DFT results

## Hf0.5Zr0.5O2 (orthorhombic, (100) orientation) on SiO2 (amorphous), O vacancy with 2 Al in place of Zr and Hf beside it (charge 0; 1.2 Å into the orthorhombic Hf0.5Zr0.5O2 from the interface; nearest its centre are O at 1.9 Å, O at 1.9 Å and Al at 2.0 Å) in a stack
PBEsol on HSE06 geometries results
remark: atoms' shifts narrowly missed their lab check; one small model of the interface; the alloy is an ordered stand-in
initial-state Si 2p binding-energy shift caused by the defect (one atom 3.0 Å from the defect's centre): -0.19 eV
initial-state O 1s binding-energy shift caused by the defect (one atom 3.1 Å from the defect's centre): 0.29 eV
initial-state O 1s binding-energy shift caused by the defect (one atom 3.2 Å from the defect's centre, the lower in value of 2 sorts there): -0.30 eV
initial-state O 1s binding-energy shift caused by the defect (one atom 3.2 Å from the defect's centre, the higher in value of 2 sorts there): 0.04 eV
initial-state Hf 4f binding-energy shift caused by the defect (one atom 3.6 Å from the defect's centre): -0.06 eV
initial-state Si 2p binding-energy shift caused by the defect (one atom 3.7 Å from the defect's centre): -0.27 eV

## Hf0.5Zr0.5O2 on SiO2/Si(001), Si dangling bond (backed by two Si and one O) (charge 0; spin moment 1 μB; 0.5 Å into the Si from the Si/SiO2 interface at the channel's lower face; nearest its centre are Si at 0.0 Å, O at 1.6 Å and Si at 2.3 Å) in a stack
PBEsol on HSE06 geometries results
remark: atoms' shifts narrowly missed their lab check; one small model of the interface
initial-state Si 2p binding-energy shift caused by the defect (mean over 2 atoms 4.3 Å from the defect's centre): 0.01 eV

## ZrO2 on SiO2/Si(001), Si dangling bond (backed by two Si and one O) (charge -1; 0.1 Å into the Si from the Si/SiO2 interface at the channel's lower face; nearest its centre are Si at 0.0 Å, O at 1.7 Å and Si at 2.4 Å) in a stack
PBEsol on HSE06 geometries results
remark: atoms' shifts narrowly missed their lab check; one small model of the interface
initial-state Si 2p binding-energy shift caused by the defect (one atom 0.0 Å from the defect's centre): -1.03 eV
initial-state O 1s binding-energy shift caused by the defect (one atom 1.7 Å from the defect's centre): -0.67 eV
initial-state Si 2p binding-energy shift caused by the defect (mean over 2 atoms 2.4 Å from the defect's centre): -0.47 eV
initial-state Si 2p binding-energy shift caused by the defect (one atom 3.3 Å from the defect's centre): -0.37 eV
initial-state Si 2p binding-energy shift caused by the defect (mean over 2 atoms 3.9 Å from the defect's centre): -0.31 eV
initial-state O 1s binding-energy shift caused by the defect (one atom 3.9 Å from the defect's centre): 0.04 eV

## Si3N4 on (001) silicon, Si vacancy (charge 0; 2.5 Å into the Si from the interface; nearest its centre are N at 1.5 Å, Si at 1.8 Å and Si at 2.1 Å) in a stack
PBEsol on HSE06 geometries results
remark: atoms' shifts narrowly missed their lab check; one small model of the interface; atoms move off their sites
initial-state Si 2p binding-energy shift caused by the defect (one atom 3.9 Å from the defect's centre, the lower in value of 2 sorts there): 0.08 eV
initial-state Si 2p binding-energy shift caused by the defect (one atom 3.9 Å from the defect's centre, the higher in value of 2 sorts there): 0.29 eV
initial-state N 1s binding-energy shift caused by the defect (one atom 4.0 Å from the defect's centre): 0.64 eV
initial-state Si 2p binding-energy shift caused by the defect (one atom 4.0 Å from the defect's centre, the lower in value of 2 sorts there): -0.18 eV
initial-state Si 2p binding-energy shift caused by the defect (one atom 4.0 Å from the defect's centre, the higher in value of 2 sorts there): 0.11 eV

## HfO2 on (001) silicon, Si dangling bond (backed by two Si and one O) with added OH (charge 0; 0.4 Å into the amorphous HfO2 from the interface; nearest its centre are O at 0.5 Å, H at 1.0 Å and Si at 1.3 Å) in a stack
PBEsol on HSE06 geometries results
remark: atoms' shifts narrowly missed their lab check; one small model of the interface
initial-state Si 2p binding-energy shift caused by the defect (one atom 4.0 Å from the defect's centre): 0.01 eV
initial-state O 1s binding-energy shift caused by the defect (one atom 4.1 Å from the defect's centre): -0.36 eV
initial-state Hf 4f binding-energy shift caused by the defect (one atom 4.2 Å from the defect's centre): 0.08 eV
initial-state O 1s binding-energy shift caused by the defect (one atom 4.5 Å from the defect's centre): 0.05 eV
initial-state Si 2p binding-energy shift caused by the defect (one atom 4.6 Å from the defect's centre): -0.05 eV
initial-state Si 2p binding-energy shift caused by the defect (one atom 4.9 Å from the defect's centre): -0.02 eV

## SiO2 on 4H-SiC(11-20), Si on C's site (charge +2; 2.6 Å into the 4H-SiC from the interface; nearest its centre are Si at 0.0 Å, C at 1.9 Å and C at 1.9 Å) in a stack
PBEsol on HSE06 geometries results
remark: atoms' shifts narrowly missed their lab check; one small model of the interface; includes a wider rearrangement of the stack; atoms move off their sites
initial-state Si 2p binding-energy shift caused by the defect (mean over 2 atoms 3.0 Å from the defect's centre, the lower in value of 2 sorts there): 0.71 eV
initial-state Si 2p binding-energy shift caused by the defect (one atom 3.0 Å from the defect's centre, the higher in value of 2 sorts there): 2.63 eV
initial-state Si 2p binding-energy shift caused by the defect (one atom 3.1 Å from the defect's centre, the 3rd highest in value of 3 sorts there): 0.58 eV
initial-state Si 2p binding-energy shift caused by the defect (one atom 3.1 Å from the defect's centre, the 2nd highest in value of 3 sorts there): 0.64 eV
initial-state Si 2p binding-energy shift caused by the defect (one atom 3.1 Å from the defect's centre, the highest in value of 3 sorts there): 1.06 eV
initial-state Si 2p binding-energy shift caused by the defect (one atom 3.2 Å from the defect's centre): 1.51 eV

## SiO2/Si(001) under 1.5% biaxial tension, Si vacancy (charge -1; spin moment 1 μB; 7.6 Å into the Si from the interface; nearest its centre are Si at 1.8 Å, Si at 2.0 Å and Si at 2.1 Å) in a stack
PBEsol on HSE06 geometries results
remark: atoms' shifts narrowly missed their lab check; one small model of the interface
initial-state Si 2p binding-energy shift caused by the defect (one atom 4.3 Å from the defect's centre): -0.28 eV

## Al2O3 on (001) silicon, interstitial H (charge +1; 1.5 Å into the amorphous Al2O3 from the interface; nearest its centre are H at 0.0 Å, O at 1.0 Å and O at 1.8 Å) in a stack
PBEsol on HSE06 geometries results
remark: atoms' shifts narrowly missed their lab check; one small model of the interface
initial-state Si 2p binding-energy shift caused by the defect (one atom 2.8 Å from the defect's centre): 0.49 eV
initial-state O 1s binding-energy shift caused by the defect (one atom 3.0 Å from the defect's centre): 0.52 eV
initial-state O 1s binding-energy shift caused by the defect (one atom 3.1 Å from the defect's centre): 0.41 eV
initial-state O 1s binding-energy shift caused by the defect (one atom 3.4 Å from the defect's centre): 0.62 eV
initial-state O 1s binding-energy shift caused by the defect (one atom 3.5 Å from the defect's centre): 0.78 eV
initial-state Si 2p binding-energy shift caused by the defect (one atom 3.5 Å from the defect's centre): 0.23 eV